Calculated properties

[GGA-PBEsol] tetragonal BaTiO3 [P4mm], +1.5% isotropic strain within the (100) plane: conduction-band effective mass = 0.62 m₀; vs measured: unstrained BaTiO3 (P4mm): electron mass = 6.5 m_e
[GGA-PBEsol] alpha-Zr [P63/mmc] (remark: doubtful): mean nearest-neighbour (NN) spacing = 3.152 angstrom, mean Zr-site bond distance (CN = 12) = 3.168 angstrom